Simulation summary

Within HSE06, ordered CuCNSe₀.₇₅S₀.₂₅ in Cm, no. 8 is found to have an E_mix (ref. CuCNS and CuCNSe, both P63mc) of 2.373 meV atom⁻¹.